Computed values

| compound | symmetry | system | functional | remark | surface energy per unit area [J/m²] |
|---|---|---|---|---|---|
| monoclinic UAg₂Tl₂Se₄(010) surface | C2/m | 6.3 Å thick layer | PBEsol+SOC | - | 0.53 |
| rock-salt gadolinium phosphide(110) surface | - | 10.0 Å thick layer | DFT (LDA) | doubtful: it includes the strain energy of another functional's geometry | 1.73 |
| tetragonal RuNi₄Ga₅(110) surface | P4/mmm | 4.2 Å thick layer | r2SCAN+rVV10 | - | 1.66 |
| MgAg2Cu | Fm-3m | (110) surface, 6.7 Å film | DFT-r2SCAN | - | 1.03 |
| monoclinic Au₂Ag₇Ga₂(010) surface | C2/m | 8.0 Å thick layer | PET-MAD-S 1.6 (machine-learned potential) | - | 1.11 |
| orthorhombic LuBiO₃(100) surface | Pnma | 12.2 Å thick layer | GAM | doubtful: it includes the strain energy of another functional's geometry | 0.79 |
| orthorhombic V₂AuS₄(100) surface | Imm2 | 6.3 Å thick layer | DFT-r2SCAN | - | 1.00 |
| orthorhombic InGa₂N₂As(010) surface | Imm2 | 3.6 Å thick layer | r2SCAN+rVV10 | - | 0.74 |
| monoclinic Sc₆PAs₅(010) surface | C2/m | 17.1 Å thick layer | DFT-HSE06 | doubtful: it includes the strain energy of another functional's geometry | 1.45 |
| trigonal Fe₅Co(112̄0) surface | P3̄m1 | 4.0 Å thick layer | MEAM (force field) | - | 2.33 |
| tetragonal HfCu₂(110) surface | I4/mmm | 4.6 Å thick layer | DFT-r2SCAN | - | 1.59 |
| tetragonal Nb₈Au(101) surface | I4/mmm | 12.7 Å thick layer | r2SCAN+SOC | doubtful: it includes the strain energy of another functional's geometry | 2.50 |
| tetragonal MgIn₈(001) surface | I4/mmm | 4.9 Å thick layer | BEEF-vdW | - | 0.43 |
| LaCrF6 | Fm-3m | (001) surface, 8.4 Å film | PET-OMat-S (machine-learned potential) | - | 0.49 |
| orthorhombic Ag₂Au₂AsF(010) surface | Fdd2 | 10.7 Å thick layer | DFT-PBEsol | - | 0.26 |
| tetragonal FeZn(110) surface | P4/mmm | 10.7 Å thick layer | DFT-HSE06 | doubtful: it includes the strain energy of another functional's geometry | 1.61 |